Computed values

r2SCAN run on Pb in bcc Mo at the Σ = 3 symmetric tilt boundary, GB plane (112), rotation axis [1-10], substituting on the most open Mo site, one solute atom per 0.73 nm² (remark: this method missed its lab check) finished: dopant or impurity segregation energy, bulk Mo substitutional site as zero (negative if trapped) = -0.41 eV